DFT results

r2SCAN+rVV10 gives Ba6Te4O12Br4 (C2/m) a calculated minimum direct band gap of 4.19 eV.